First-principles data

According to r2SCAN+rVV10, H at an interstitial site in γ-InSe (R3m) has a nearest-neighbor H-In distance (charge state +1) of 1.88 Å.